compound & space group & case & method & quadrupole coupling constant C$_Q$(²⁷Al) [MHz] & atomic spin population (Voronoi partitioning) [electrons] \\
\hline
wurtzite AlN & P63mc & Pd on Al's site, charge +1, spin 1, about C3v symmetry, nucleus: Al with 4 N at 1.87 to 1.93 Å, 3.19 Å from the atom with the most spin, mean of 3 alike & DD-PBE0 on HSE06 geometries & 4.27 & 0.003 \\
alpha-alumina & R-3c, no. 167 & C atom occupying an Al lattice site neighboring a Ge atom occupying an Al lattice site (C$_{Al}$–Ge$_{Al}$), charge +1, spin 1/2, about C3 symmetry, nucleus: Al with 6 O at 1.88 to 1.96 Å, 2.75 Å from the atom with the most spin & r2SCAN on HSE06 geometries & 1.75 & 0.009 \\